r²SCAN+rVV10 gives triclinic C7H9NO4S (P-1) a stiffness coefficient c11 of 46.9 GPa, a stiffness coefficient c12 of 13.8 GPa, a stiffness coefficient c13 of 11.3 GPa, a stiffness coefficient c22 of 33.2 GPa, a stiffness coefficient c23 of 15.8 GPa and a stiffness coefficient c33 of 38.3 GPa.
DFT (r2SCAN) gives orthorhombic Ga2MnBa4S6F4 (Cmce) a stiffness coefficient c44 of 29.2 GPa, a stiffness coefficient c55 of 29.5 GPa and a stiffness coefficient c66 of 30.2 GPa.
DFT (r2SCAN) gives monoclinic Mg-Pt-Al compound Mg2Pt2Al3 (C2/m) a stiffness coefficient c46 of 4.0 GPa.
r²SCAN+rVV10 predicts that triclinic C24H20N2O12 (P-1) has a stiffness coefficient c11 of 20.0 GPa, a stiffness coefficient c12 of 13.0 GPa, a stiffness coefficient c13 of 16.0 GPa, a stiffness coefficient c22 of 137 GPa, a stiffness coefficient c23 of 20.6 GPa and a stiffness coefficient c33 of 28.7 GPa.
DFT (r2SCAN) predicts that orthorhombic Zr4BN (Imma) has a stiffness coefficient c44 of 99.9 GPa, a stiffness coefficient c55 of 92.9 GPa and a stiffness coefficient c66 of 35.5 GPa.
DFT (r2SCAN) predicts that monoclinic calcium vanadium oxide CaV2O6 (C2/m) has a stiffness coefficient c11 of 38.4 GPa, a stiffness coefficient c12 of 8.1 GPa, a stiffness coefficient c13 of 21.2 GPa, a stiffness coefficient c22 of 186 GPa, a stiffness coefficient c23 of 40.1 GPa and a stiffness coefficient c33 of 69.7 GPa.
r²SCAN+rVV10 gives C12H16Cl2N2Si (P-1) a stiffness coefficient c24 of 1.1 GPa, a stiffness coefficient c25 of -3.0 GPa, a stiffness coefficient c26 of -5.3 GPa, a stiffness coefficient c34 of 4.5 GPa, a stiffness coefficient c35 of -2.1 GPa and a stiffness coefficient c36 of -0.2 GPa.
DFT (r2SCAN) gives monoclinic barium silicide Ba5Si4 (C2/m) a stiffness coefficient c44 of 30.6 GPa, a stiffness coefficient c55 of 15.5 GPa, a stiffness coefficient c66 of 22.8 GPa, a stiffness coefficient c15 of -5.2 GPa, a stiffness coefficient c25 of 1.0 GPa and a stiffness coefficient c35 of -14.3 GPa.
r²SCAN+rVV10 gives monoclinic C8H4N8 (P21) a stiffness coefficient c46 of -3.2 GPa.
DFT (r2SCAN) predicts that orthorhombic Sc-Mg-In compound Sc2Mg5In (Amm2) has a stiffness coefficient c44 of 16.2 GPa, a stiffness coefficient c55 of 30.3 GPa and a stiffness coefficient c66 of 21.0 GPa.
r²SCAN+rVV10 predicts that triclinic C14H14O2 (P-1) has a stiffness coefficient c11 of 20.6 GPa, a stiffness coefficient c12 of 8.3 GPa, a stiffness coefficient c13 of 8.2 GPa, a stiffness coefficient c22 of 19.1 GPa, a stiffness coefficient c23 of 6.7 GPa and a stiffness coefficient c33 of 24.4 GPa.
DFT (r2SCAN) predicts that monoclinic Fe-Ni-Ir compound Fe2Ni3Ir5 (C2/m) has a stiffness coefficient c44 of 186 GPa, a stiffness coefficient c55 of 124 GPa, a stiffness coefficient c66 of 171 GPa, a stiffness coefficient c15 of 19.3 GPa, a stiffness coefficient c25 of 4.8 GPa and a stiffness coefficient c35 of -44.4 GPa.